Computed values

## La2YGaN (space group P4/mmm, No. 123), neutral missing La atom, 30-atom cell
LAK results
electronic DOS in a window of about ±0.4 eV centered on the Fermi energy: 0.489 states/eV per atom

## VPt14Zn (space group P4/mmm, No. 123)
TASK results
electronic DOS in a window of about ±0.4 eV centered on the Fermi energy: 1.014 states/eV per atom

## TaMo3Ge4Si4 (space group Pm, No. 6), Al replacing Si (next to 3 Ge, 3 Mo, 2 Si and 2 Ta), 1 in 8
HISS results
electronic DOS in a window of about ±0.4 eV centered on the Fermi energy: 0.189 states/eV per atom

## Ti2S3 (space group P-31c, No. 163)
GGA-PBEsol results
electronic DOS in a window of about ±0.4 eV centered on the Fermi energy: 0.598 states/eV per atom

## D024 TiPt3
optB88-vdW results
electronic DOS in a window of about ±0.4 eV centered on the Fermi energy: 0.612 states/eV per atom

## CoPt2Si3 (space group P21/m, No. 11)
BEEF-vdW results
electronic DOS in a window of about ±0.4 eV centered on the Fermi energy: 0.279 states/eV per atom

## ScHfTe4 (space group P2/m), Nb substituting for Hf, 1 in 4
optB88-vdW results
electronic DOS in a window of about ±0.4 eV centered on the Fermi energy: 0.369 states/eV per atom

## LaZrGe (space group I4/mmm, No. 139)
GGA-PBEsol results
electronic DOS in a window of about ±0.4 eV centered on the Fermi energy: 1.196 states/eV per atom

## Sr2MgIr4Sb3 (space group C222)
vdW-DF3-opt1 results
electronic DOS in a window of about ±0.4 eV centered on the Fermi energy: 0.536 states/eV per atom

## WCoNi2 (space group I-4m2)
AM05 results
electronic DOS in a window of about ±0.4 eV centered on the Fermi energy: 0.824 states/eV per atom

## Fe4PtNi3 (space group P4/mmm, No. 123), neutral Ni antisite on the Fe site, 32-atom cell
GGA-PBEsol results
electronic DOS in a window of about ±0.4 eV centered on the Fermi energy: 0.848 states/eV per atom
spin polarization ratio near the Fermi energy: -31.00 %
total spin magnetic moment of the cell: 49.87 μB
largest atomic spin magnetic moment: 2.744 μB

## Ni3PdCu2Sn2 (space group Pn-3m, No. 224)
GGA-PBEsol results
electronic DOS in a window of about ±0.4 eV centered on the Fermi energy: 0.550 states/eV per atom

## Ca3LaSn12 (space group P4/mmm)
GGA-PBEsol results
electronic DOS in a window of about ±0.4 eV centered on the Fermi energy: 0.448 states/eV per atom

## Pt3Al (space group P4/mbm, No. 127), Zr replacing Al, 1 in 8
HSE results
electronic DOS in a window of about ±0.4 eV centered on the Fermi energy: 0.454 states/eV per atom

## La8AgSn2 (space group C2/m)
r²SCAN+rVV10 results
electronic DOS in a window of about ±0.4 eV centered on the Fermi energy: 1.089 states/eV per atom

## Ag2Al3 (space group P-3m1, No. 164)
TM results
electronic DOS in a window of about ±0.4 eV centered on the Fermi energy: 0.315 states/eV per atom

## ZrNbCN (space group P3m1), Pb substituting for Zr (site 3 of 3), 1 in 12
HISS results
electronic DOS in a window of about ±0.4 eV centered on the Fermi energy: 0.191 states/eV per atom

## alpha-WP2
HSE results
electronic DOS in a window of about ±0.4 eV centered on the Fermi energy: 0.206 states/eV per atom

## Hf4SiN2 (space group Cmcm, No. 63)
GGA-PBEsol results
electronic DOS in a window of about ±0.4 eV centered on the Fermi energy: 0.373 states/eV per atom

## Au3Cu (space group Pmmn, No. 59)
PBEsol+D3 results
electronic DOS in a window of about ±0.4 eV centered on the Fermi energy: 0.258 states/eV per atom

## AgAu3Cu2Sn2 (space group Pm, No. 6), neutral Au antisite on the Cu site (next to 2 Ag, 3 Au, 2 Cu and 3 Sn), 32-atom cell
AM05 results
electronic DOS in a window of about ±0.4 eV centered on the Fermi energy: 0.324 states/eV per atom

## Hf2NbTe2 (space group I4/mmm), neutral Hf vacancy, 25-atom cell
rev-vdW-DF2 results
electronic DOS in a window of about ±0.4 eV centered on the Fermi energy: 0.608 states/eV per atom

## Os3O6BrCl5 (space group Fmm2, No. 42)
r²SCAN+D3(BJ) results
remark: doubtful: the average over energy may be far from the value at the Fermi level itself, and can even change the other way
electronic DOS in a window of about ±0.4 eV centered on the Fermi energy: 0.645 states/eV per atom

## U2Fe2Sn (space group P4/mbm, No. 127)
OFR2 results
remark: doubtful: the average over energy may be far from the value at the Fermi level itself, and can even change the other way
electronic DOS in a window of about ±0.4 eV centered on the Fermi energy: 1.360 states/eV per atom

## Zr2TiNbN4 (space group P4mm, No. 99), neutral missing Ti atom, 32-atom cell
r²SCAN+SOC results
electronic DOS in a window of about ±0.4 eV centered on the Fermi energy: 0.365 states/eV per atom

## Co3Si (space group P63/mmc, No. 194), Nb replacing Co, 1 in 18
TM results
electronic DOS in a window of about ±0.4 eV centered on the Fermi energy: 1.092 states/eV per atom

## ScZn2 (space group P-62m), neutral Zn vacancy (next to 6 Sc and 3 Zn), 27-atom cell
vdW-DF3-opt2 results
electronic DOS in a window of about ±0.4 eV centered on the Fermi energy: 0.651 states/eV per atom

## ordered Hf0.5Zr2.5Fe4In (space group C2/m, No. 12)
r²SCAN results
electronic DOS in a window of about ±0.4 eV centered on the Fermi energy: 0.845 states/eV per atom
alloy formation enthalpy from the R-3m parent compounds Hf3Fe4In and Zr3Fe4In: -4.649 meV per atom

## La3UAs4 (space group Pm-3m)
r²SCAN results
electronic DOS in a window of about ±0.4 eV centered on the Fermi energy: 0.509 states/eV per atom
spin polarization ratio near the Fermi energy: 79.71 %
G_Hill: 45.00 GPa
Hill Young's modulus E_H: 111.0 GPa
largest atomic spin magnetic moment: 2.577 μB
alloy formation enthalpy from the Fm-3m parent compounds UAs and LaAs: 6.416 meV per atom

## ordered Hf0.25Zr0.25Ti0.5N (space group R-3m, No. 166), O replacing N (next to 3 Hf and 3 Ti), 6.25% O
GGA-PBEsol results
electronic DOS in a window of about ±0.4 eV centered on the Fermi energy: 0.378 states/eV per atom

## Sc4CoPd2Zn (space group R-3m, No. 166), neutral missing Sc atom (next to 3 Co, 4 Pd, 6 Sc and 1 Zn), 32-atom cell
HSE results
electronic DOS in a window of about ±0.4 eV centered on the Fermi energy: 0.443 states/eV per atom

## MnAu2 (space group Pnma, No. 62)
r²SCAN results
electronic DOS in a window of about ±0.4 eV centered on the Fermi energy: 0.397 states/eV per atom
largest atomic spin magnetic moment: 4.166 μB
experimental value: MnAu2 (CaC2 type, I4/mmm): ordered moment 3 μB (for Mn)